Task: estimate the r²SCAN result for the (110) surface of NiSb2O4 [P42/mbc].
Answer: ionization potential 5.72 eV

Q: What does r²SCAN give for CHg₄N₃Ti₈ [P-3m1, #164]?
A: The net magnetic moment is 0.00 μB per atom.

Task: estimate the r²SCAN result for a (10-11) slab of Ag₂Al₇Ca₃ [R-3m, #166] (remark: on (10−11), next to Ca).
Answer: barrier to splitting adsorbed H2 in r2SCAN 0.25 eV, barrier to splitting gaseous H2 in r2SCAN 0.16 eV and transition-state energy for splitting H2 in r2SCAN 0.16 eV

Q: What does r²SCAN give for La₆MgSi₂ [P-62m, #189]?
A: The density is 5.46 g/cm³, the energy above competing phases is 64 meV/atom, the cohesive energy is 4.22 eV/atom and the states at Fermi level is 0.68 per eV per atom.

Task: estimate the r²SCAN+rVV10 result for a (1 0 0) slab of CuHf₄Rh [Cmmm, #65].
Answer: work function 4.10 eV

Task: estimate the r²SCAN result for a (10-10) slab of AlC₂Hf₄N [P6₃mc, #186].
Answer: work function 3.56 eV

Q: What does r²SCANh give for Cu18Sc17RhO36 [P-3m1]?
A: The density is 4.73 g/cm³ and the energy above competing phases is 3 meV/atom.

Q: What does r²SCAN give for D022 VAl3 [I4/mmm]?
A: The spin polarisation of the current, negative for the minority spin is 0.00 %, the lowest plasma frequency of any direction is 1.10 eV, the highest plasma frequency of any direction is 1.31 eV, the resistivity times mean free path is 90.3 10⁻¹⁶ Ω m², the resistivity times mean free path, along the best axis is 66.1 10⁻¹⁶ Ω m² and the resistivity times mean free path, along the worst axis is 110.6 10⁻¹⁶ Ω m².

Task: estimate the DD-RSH-CAM with spin-orbit coupling result for Na5H7Se4O18 [P-1].
Answer: theoretical band gap 9.08 eV

Task: estimate the r²SCAN result for a (1 3 1) slab of AsGeY₂ [Cmcm, #63].
Answer: surface energy 1.05 J/m²

Q: What does r²SCAN give for Al₂CaN₆Si₂Sr [P1, #1]?
A: The volume is 12.0 Å³ per atom.

Task: estimate the r²SCAN+rVV10 result for AlTe₈V₄ [F-43m, #216].
Answer: largest atomic moment 1.93 μB, magnetisation 0.24 T and lead of parallel spins over the best other order 9 meV per magnetic atom

Q: What does r²SCAN give for the (12-32) surface of Hf2AuAl3 [R-3m]?
A: The surface energy is 1.94 J/m².

Q: What does r²SCAN give for dehydrated dioptase (copper(II) metasilicate)?
A: The bulk modulus is 89 GPa.

Task: estimate the r²SCAN result for a (0 1 0) slab of Ba₅O₂P₂ [Ima2, #46].
Answer: ionization potential 1.82 eV

Task: estimate the r²SCAN+rVV10 result for SbSc₅Se₄ [Immm, #71].
Answer: elongation of the equilibrium shape 1.09, flatness of the equilibrium shape 1, mean surface energy of the equilibrium shape 0.64 J/m², formation energy of a 5 nm particle -1.554 eV per atom and sphericity of the equilibrium shape 0.81